Calculated properties

Mg$_2$Ir$_3$PtSn$_4$ (P$\bar{4}$m2) | r2SCAN | volume: 20.4 Å³/atom
Mg$_2$Pd$_8$Se (Immm) | r2SCAN | interband ε2 (0.5 eV): 59 | interband ε2 (0.75 eV): 49 | interband ε2 (1 eV): 41 | interband ε2 (1.25 eV): 30 | interband ε2 (1.5 eV): 23 | interband ε2 (2 eV): 18
NaAm$_3$I$_8$ (R$\bar{3}$m) | r²SCAN+rVV10 | net moment: 1.67 μB/atom
ordered Cs$_2$Se$_{0.5}$S$_{0.5}$ (P4/mmm) | r²SCAN+rVV10 | energy above hull: 18 meV/atom | cohesive energy: 2.76 eV/atom | density: 3.86 g/cm³
Ba2Ag2TeSeF2 (P4mm) | r²SCAN shifted to the HSE06 gap | refractive index at 589 nm (across c): 2.60 | refractive index at 589 nm (along c): 2.49
Ba4CoRe2O12 (R-3m) | r²SCAN+U | mean Bader basin volume (Ba): 21.4 Å³ | mean Bader basin volume (Co): 9.1 Å³ | mean Bader basin volume (Re): 8.5 Å³ | mean Bader basin volume (O): 12.5 Å³
Mn$_3$O$_5$F (Pmn2$_1$) | HSE06 | sizes of the largest moments within atomic spheres (Mn): 3.18 μB | sizes of the largest moments within atomic spheres (O): 0.11 μB
Ni$_9$Rh$_2$Cu (P4/mmm) | r2SCAN | states at the Fermi level: 0.94 per eV per atom
SrMg$_5$Ir$_2$ (Immm) | r2SCAN | bulk modulus: 54 GPa
MnCl$_6$F$_2$ (C2/m) | r²SCAN+rVV10 | states at the Fermi level: 0.39 per eV per atom
Sc$_2$Zn$_2$Ga (Cmmm) | r2SCAN | quadrupole coupling size (Zn): 17.5 MHz | highest NQR line (Zn): 4.91 MHz | field gradient Vzz (Ga): 6.15 ×10²¹ V/m² | field gradient's asymmetry (Ga): 0.98 | quadrupole coupling size (Ga): 25.4 MHz | highest NQR line (Ga): 14.6 MHz
Y$_2$ScSb$_3$ (C2/m) | r²SCAN+rVV10 | energy of formation: -1.30 eV/atom
C$_6$H$_8$ClNO$_2$ (P$\bar{1}$) | r²SCAN+rVV10 | field gradient Vzz (N): 2.06 ×10²¹ V/m² | field gradient's asymmetry (N): 0.26 | quadrupole coupling size (N): 1.02 MHz | highest NQR line (N): 0.829 MHz | field gradient Vzz (Cl): -3.50 ×10²¹ V/m² | field gradient's asymmetry (Cl): 0.99
FeCl$_6$ (P$\bar{1}$) | r²SCAN+U+rVV10 shifted to the HSE06 gap | refractive index at 589 nm (at 27° from c): 2.76 | refractive index at 589 nm (at 24° from a): 1.88 | refractive index at 589 nm (at 22° from b): 2.37
Eu2PdAuIn4 (Amm2) | r2SCAN | volume: 24.1 Å³/atom
Mn$_3$WO$_6$ (R3) | HSE06 | calculated least direct gap: 3.11 eV | calculated band gap with spin-orbit coupling: 2.96 eV
UZr$_2$Se$_6$ (P$\bar{3}$1m) | r²SCAN+rVV10 | field gradient Vzz (Zr): -0.40 ×10²¹ V/m² | field gradient's asymmetry (Zr): 0.77 | quadrupole coupling size (Zr): 1.70 MHz | highest NQR line (Zr): 0.468 MHz | field gradient Vzz (Se): -3.15 ×10²¹ V/m² | field gradient's asymmetry (Se): 0.03
ZrCo2Ga3 (Cmcm) | r2SCAN | electrons per atom (filled shells, Ga 4p): 2.3 | band centre from the Fermi level (filled shells, Ga 4p): -3.89 eV
C$_{11}$H$_{14}$N$_2$O$_4$ (P2$_1$) | r²SCAN+rVV10 | calculated band gap: 3.09 eV
Fr$_2$LiCr$_3$F$_{12}$ (R$\bar{3}$m) | r²SCAN+U | effective density of valence states at 300 K: 2.3e+21 per cm³ | distance to the next valence band of its spin: 0.00 eV | distance to the valence top of the other spin: 1.89 eV
Na$_2$MnSn$_2$S$_6$ (C2/m) | r²SCAN + spin-orbit coupling | magnetic anisotropy constant: 0.016 MJ/m³ | magnetic anisotropy energy: 0.025 meV per magnetic atom
CuRh5Se8 (F-43m) | r2SCAN | nearest neighbours (Cu–Se): 2.39 Å | nearest neighbours (Rh–Se): 2.39 Å
Sr$_2$PdCu$_3$Sn$_4$ (P$\bar{4}$m2) | r2SCAN | colour CIELAB (L*): 79 | colour CIELAB (a*): 9 | colour CIELAB (b*): 18 | colour CIELAB (C*): 20
Ba3Sr2Au4 (C2/m) | r2SCAN | mean Bader charge (Ba): 1.22 e | mean Bader charge (Sr): 1.12 e | mean Bader charge (Au): -1.48 e
InGa$_5$Sn (P4/mmm) | r2SCAN | energy of formation: 0.17 eV/atom
SrRhZn (Pnma) | r2SCAN | colour CIELAB (L*): 78 | colour CIELAB (a*): 0.00 | colour CIELAB (b*): 0.00 | colour CIELAB (C*): 0.00
CsScGe$_2$Br$_8$ (P$\bar{3}$) | r²SCAN+rVV10 | electron density of states mass: 8.3 m_e | effective density of conduction states at 300 K: 6e+20 per cm³ | distance to the next conduction band: 0.10 eV | hole mass: 1.7 m_e | hole density of states mass: 5.9 m_e | effective density of valence states at 300 K: 3.6e+20 per cm³
CoPd$_6$Cu$_5$ (Immm) | r2SCAN | magnetisation: 0.21 T | spin polarisation at Fermi level: -53 %
CeNiH$_4$ (P2$_1$/m) | r2SCAN | energy of formation: -0.52 eV/atom
elpasolite Cs$_2$NaLuCl$_6$ | r²SCAN+rVV10 | mean Bader charge (Cs): 0.88 e | mean Bader charge (Na): 0.88 e | mean Bader charge (Lu): 2.13 e | mean Bader charge (Cl): -0.80 e
Sr$_3$Al$_2$TiO$_9$ (P$\bar{3}$m1) | r2SCAN | site moments (Ti): -0.05 μB
Cs2ScBr5 (I4mm) | r²SCAN+rVV10 shifted to the HSE06 gap | refractive index at long wavelengths: 1.73 | electronic permittivity: 3.00 | refractive index at 589 nm: 1.77 | birefringence at long wavelengths: 0.017 | birefringence at 589 nm: 0.019 | Abbe number: 28